layered perovskite distrontium ruthenate, -0.75% biaxial strain parallel to (001) by vdW-DF-cx => calculated band-gap energy 0.0 eV
GeSb₂Se₂Te₂ [Imm2, no. 44], under an applied pressure of 2 GPa by HSE => calculated band-gap energy 0.0 eV
AlN [F-43m] by GGA-PBE => calculated band-gap energy 3.3 eV; vs experiment: band gap = 5.34 eV (zincblende)
SrIn2As2 [P63/mmc], -3.6% uniaxial strain along [11-20] by GGA-PBEsol => calculated band-gap energy 0.0 eV
Cu₂BiSbTe₄ [P2₁/m, no. 11] by HSE => calculated band-gap energy 0.5 eV
ZrHf₂O₆ [C222, no. 21], under an applied pressure of 1.5 GPa by r²SCAN => calculated band-gap energy 5.0 eV
14H-silicon carbide [P3m1, no. 156], (0001) plane strained biaxially by -3.6%, remaining dimensions unchanged by HSE06@PBE => calculated band-gap energy 2.6 eV; vs experiment: unstrained SiC (2H, P63mc): band gap = 3.33 eV
KNbO3 [Pm-3m], +1% biaxial strain in the (001) plane by HSE06@PBE => calculated band-gap energy 3.4 eV
VTaC₂ [R3̄m, no. 166], +1% biaxial strain parallel to (0001) by MS2 => calculated band-gap energy 0.0 eV
MnZn₃ [P6₃/mmc, no. 194], ε_[11̄00] = -1%, uniaxial by GGA-PBEsol => calculated band-gap energy 0.0 eV
YInN₂ [P4/mmm, no. 123], ε_[110] = -1%, uniaxial by PW91 => calculated band-gap energy 0.0 eV
Zn₆S₂Se₃Te [Cm, no. 8], ε_[010] = -3.6%, uniaxial by GGA-PBEsol => calculated band-gap energy 0.8 eV